Calculated properties

- intermetallic Pd₅GaAl₂ [Pbam]: r2SCAN minimum Pd–Ga interatomic distance 2.51 Å, minimum Pd–Al interatomic distance 2.58 Å
- cesium rubidium nickel chloride CsRbNiCl₄ [P2₁/m]: r²SCAN+U+rVV10 minimum Ni–Cl interatomic distance 2.25 Å, minimum Rb–Cl interatomic distance 3.29 Å, minimum Cs–Cl interatomic distance 3.49 Å
- barium selenate [P2₁/c]: r2SCAN minimum Se–O interatomic distance 1.64 Å, minimum Ba–O interatomic distance 2.72 Å
- intermetallic PtAu₅ [Cmmm]: r2SCAN minimum Pt–Au interatomic distance 2.85 Å, Au–Au nearest-neighbor distance 2.86 Å
- FeCuZn3 [P21/m]: r2SCAN Fe–Fe nearest-neighbor distance 2.50 Å, minimum Fe–Zn interatomic distance 2.55 Å, minimum Cu–Zn interatomic distance 2.58 Å, Zn–Zn nearest-neighbor distance 2.58 Å
- intermetallic NiAuZn₂ [I4/mmm]: r2SCAN minimum Au–Zn interatomic distance 2.66 Å, minimum Ni–Zn interatomic distance 2.66 Å
- cesium protactinium plutonium oxide CsPaPuO₆ [Imma]: r2SCAN minimum Pu–O interatomic distance 2.04 Å, minimum Pa–O interatomic distance 2.14 Å, minimum Cs–O interatomic distance 3.42 Å
- intermetallic La₆Rh₄Ag [Cmcm]: r2SCAN minimum La–Rh interatomic distance 2.68 Å, minimum La–Ag interatomic distance 3.24 Å
- sodium cerium indium sulfide Na₄CeIn₃S₈ [R-3m]: r2SCAN minimum In–S interatomic distance 2.67 Å, minimum Na–S interatomic distance 2.80 Å, minimum Ce–S interatomic distance 2.81 Å
- C₁₆H₁₂Cd₃N₂O₁₆ [P-1]: r²SCAN+rVV10 minimum H–O interatomic distance 0.99 Å, minimum H–C interatomic distance 1.08 Å, minimum C–O interatomic distance 1.25 Å, minimum N–C interatomic distance 1.33 Å, C–C nearest-neighbor distance 1.39 Å, minimum Cd–O interatomic distance 2.23 Å
- intermetallic Li₃AgHg [C2/c]: r2SCAN minimum Li–Hg interatomic distance 2.77 Å, minimum Li–Ag interatomic distance 2.78 Å
- iron cobalt germanide FeCo₂Ge₂ [Pmma]: r2SCAN minimum Co–Ge interatomic distance 2.39 Å, Fe–Fe nearest-neighbor distance 2.49 Å
- cesium yttrium beryllium bromide CsYBe₂Br₈ [R-3]: r²SCAN+rVV10 minimum Be–Br interatomic distance 2.09 Å, minimum Y–Br interatomic distance 2.80 Å, minimum Cs–Br interatomic distance 3.80 Å
- nickel gold oxide NiAuO₂ [P6₃/mmc]: r²SCAN+U minimum Ni–O interatomic distance 1.99 Å, minimum Au–O interatomic distance 2.00 Å
- NiInAtO6 [P42nm]: r²SCAN+U minimum At–O interatomic distance 2.01 Å, minimum Ni–O interatomic distance 2.05 Å, minimum In–O interatomic distance 2.13 Å
- CeRhAsN [P4/nmm]: r2SCAN minimum Ce–N interatomic distance 2.29 Å, minimum Rh–As interatomic distance 2.44 Å